Within r²SCAN+rVV10, hexagonal cadmium selenide (10-10) on a xenon (100) substrate, coincidence cell 3 is found to have an ideal work of separation (W_sep) of 0.148 J m-2, a minimum interfacial distance of 3.99 Å and an interface dipole potential step ΔV of 0.181 eV.
La10Si8O3 (10-10) on a palladium (111) substrate was studied in r²SCAN+rVV10, where its ideal work of separation (W_sep) equals 3.74 J m-2, its minimum interfacial distance equals 2.34 Å and its ΔΦ (film relative to the substrate) equals -2.35 eV.
Within r²SCAN+rVV10, rhodium (111) on an aluminum arsenide (111)A substrate (remark: this method failed a lab check: work of separation) is found to have an ideal work of separation (W_sep) of 2.87 J m-2.
Within r²SCAN+rVV10, calcium fluoride (110) on a copper indium sulfide (110) substrate is found to have an ideal work of separation (W_sep) of 0.764 J m-2, a minimum interfacial distance of 2.15 Å and an interface dipole potential step ΔV of -1.98 eV.
Within r²SCAN+rVV10, barium sulfide (100) on a germanium (100) substrate is found to have an ideal work of separation (W_sep) of 0.549 J m-2, a minimum interfacial distance of 2.39 Å and an interface dipole potential step ΔV of -1.37 eV.
Within r²SCAN+rVV10, magnesium fluoride (100) on a calcium oxide (100) substrate is found to have an ideal work of separation (W_sep) of 0.309 J m-2, a minimum interfacial distance of 2.50 Å and an interface dipole potential step ΔV of 0.558 eV.
Within r²SCAN+rVV10, hafnium disilicide (001) on a rhombohedral lanthanum aluminate (10-14) substrate (remark: this method failed a lab check: work of separation) is found to have an ideal work of separation (W_sep) of 1.13 J m-2.
Within r²SCAN+rVV10, PtSn (10-10) on a lanthanum oxyselenide (01-11) substrate (remark: this method failed a lab check: work of separation) is found to have an ideal work of separation (W_sep) of 0.683 J m-2.
Within r²SCAN+rVV10, YAG (110) on a strontium orthotitanate (110) substrate is found to have an ideal work of separation (W_sep) of 1.75 J m-2, a minimum interfacial distance of 1.78 Å and an interface dipole potential step ΔV of 0.186 eV.
cobalt monosilicide (100) on a barium bromide (100) substrate was studied in r²SCAN+rVV10 (remark: this method failed a lab check: work of separation), where its ideal work of separation (W_sep) equals 0.602 J m-2.
gold (100) on a lanthanum oxyorthosilicate (010) substrate, coincidence cell 4 was studied in r²SCAN+rVV10 (remark: this method failed a lab check: work of separation), where its ideal work of separation (W_sep) equals 0.763 J m-2.
Within r²SCAN+rVV10, P-3m1 CaI2(0001) on P4mm BaTiO3(210) is found to have an ideal work of separation (W_sep) of 0.291 J m-2, a minimum interfacial distance of 3.07 Å and an interface dipole potential step ΔV of -0.419 eV.
hafnium triselenide (101) on a Cs2Se3 (010) substrate was studied in r²SCAN+rVV10, where its ideal work of separation (W_sep) equals 0.287 J m-2, its minimum interfacial distance equals 3.31 Å and its interface dipole potential step ΔV equals 1.85 eV.
Within r²SCAN+rVV10, calcium pyrovanadate (001) on a BaB2Se6 (001) substrate is found to have an ideal work of separation (W_sep) of 0.394 J m-2, a minimum interfacial distance of 2.71 Å and an interface dipole potential step ΔV of -0.900 eV.
Within r²SCAN+rVV10, lithium (100) on a LuMg (100) substrate is found to have an ideal work of separation (W_sep) of 1.33 J m-2, a minimum interfacial distance of 3.02 Å and a ΔΦ (film relative to the substrate) of -0.197 eV.
tin (101) on a Nb2Se (100) substrate, coincidence cell 2 was studied in r²SCAN+rVV10, where its ideal work of separation (W_sep) equals 1.42 J m-2, its minimum interfacial distance equals 2.86 Å and its ΔΦ (film relative to the substrate) equals 0.0737 eV.